First-principles data

When Pd$_4$NiCuSn$_2$ in #47 (strained +1.5% in shear between [010] and [001]) is calculated with MS-PBEl, the density of states within about 0.2 eV of the Fermi level is 0.382 states/eV per atom.
We ran r²SCAN on Ti$_3$Fe$_4$Ga in #123 (biaxial ε$_∥$ = +3%, (001) plane) and found that its energy relative to the unstrained cell is 27.43 meV/atom and its mean in-plane stress, positive in tension is 11.79 GPa.
When Cs$_2$Rb$_2$AgAuP$_2$ in #5 (strained +2.4% in shear between [010] and [100]) is calculated with TASK, the hole mass (harmonic mean over directions) is 1.836 m_e.
When Os$_2$Au$_5$Si in #55 is calculated with DFT-LDA (remark: doubtful: it includes the strain energy of another functional's geometry), the energy of formation is 0.33 eV/atom.
We ran PET-MAD-S 1.6 (machine-learned potential) on Ir$_3$Si in #140 (biaxially strained by -3% in the (110) plane, cell otherwise fixed) and found that its energy relative to the unstrained cell is 56.23 meV/atom and its mean in-plane stress, positive in tension is -23.84 GPa.
We ran GGA-PBEsol on InGaP2 in P3m1 and found that its energy of formation is -0.26 eV/atom.
When InNbS$_3$ in #11 (biaxial ε$_∥$ = -1%, (100) plane) is calculated with rev-vdW-DF2, the density of states within about 0.2 eV of the Fermi level is 0.199 states/eV per atom, the energy relative to the unstrained cell is 1.703 meV/atom and the mean in-plane stress, positive in tension is -1.257 GPa.
We ran SevenNet-0 (machine-learned potential) on NaCrHfTe$_4$ in #8 (remark: without LO-TO splitting) and found that its top optical phonon is 197 cm-1.